DFT results

Compound  Space group  System  Theory  Result  observed
Cu2ThK2S4  C2/m  -  DFT (r2SCAN)  softest optical mode frequency at q = 0 (negative if unstable) 73.22 1/cm  -
SnAg2BeSe4  I-4  -  DFT-PBEsol  softest optical mode frequency at q = 0 (negative if unstable) 26.76 1/cm; isotropic average of the lattice thermal conductivity tensor at 300 K 1.168 W/m·K; c-axis lattice thermal conductivity at 300 K 0.971 W/m·K; orientation-averaged phonon thermal conductivity at 300 K for isotopically pure material 1.172 W/m·K  -
TaCs3O2S2  Imm2  -  DFT-PBEsol  softest optical mode frequency at q = 0 (negative if unstable) 41.12 1/cm; ⟨ε∞⟩ 2.970; static refractive index n(0) averaged over directions 1.723  -
hcp Cd  P63/mmc  -  DFT (r2SCAN)  softest optical mode frequency at q = 0 (negative if unstable) 35.73 1/cm; 300 K lattice-scattering resistivity in the basal plane 10.04 uOhm cm; e-ph resistivity at 300 K (I ∥ c) 15.52 uOhm cm; electron-phonon coupling parameter 0.665; average distance an electron travels between collisions at 300 K 11.72 nm  resistivity = 6.54 μΩ cm (hcp, in the basal plane, 298 K), resistivity = 7.79 μΩ cm (single crystal, along c, at normal temperature), electron–phonon coupling constant = 0.38 (hcp)
Bi3AsS3Te3  Pm  fixed Bi3SbS3Te3 cell  rVV10  softest optical mode frequency at q = 0 (negative if unstable) -139.8 1/cm  -
Zn3AuRh2  Cmmm  -  DFT-PBEsol  softest optical mode frequency at q = 0 (negative if unstable) 78.27 1/cm  -
Li3HF2  Immm  -  DFT-PBEsol  softest optical mode frequency at q = 0 (negative if unstable) 233.5 1/cm; ⟨ε∞⟩ 2.494; static refractive index n(0) averaged over directions 1.579  -
Zn2AuTi  Fm-3m  -  MACE-MPA-0 (machine-learned potential)  softest optical mode frequency at q = 0 (negative if unstable) 113.5 1/cm  -
Ru2HfSb2  I4/mmm  -  DFT (LDA)  softest optical mode frequency at q = 0 (negative if unstable) 30.13 1/cm  -
V2Sn  I4/mmm  at 3 GPa  DFT-PBEsol  softest optical mode frequency at q = 0 (negative if unstable) 186.9 1/cm  -
hexagonal Gd2O3  P-3m1  -  hybrid DFT (HSE06)  softest optical mode frequency at q = 0 (negative if unstable) 103.7 1/cm  -
Ga2In2Sb3As  P3m1  ε_biax = +3% in the (0001) plane, all other strains zero  DFT (r2SCAN)  softest optical mode frequency at q = 0 (negative if unstable) 32.42 1/cm  -
NbS2  P63/mmc  fixed NbSe2 cell  r2SCAN+D3(BJ)  softest optical mode frequency at q = 0 (negative if unstable) 13.81 1/cm  -
ordered MgSe0.5Te0.5  R3m  biaxial ε∥ = -2.4%, (0001) plane  PET-OMat-S (machine-learned potential)  softest optical mode frequency at q = 0 (negative if unstable) 39.96 1/cm  -
MnCr3Hf2  R-3m  +2.4% uniaxial deformation along [11-20]  PET-OMat-S (machine-learned potential)  softest optical mode frequency at q = 0 (negative if unstable) 153.5 1/cm  -
ordered Al0.25In0.75N  Pm-3m  -  DFT-PBEsol  softest optical mode frequency at q = 0 (negative if unstable) -224.8 1/cm  -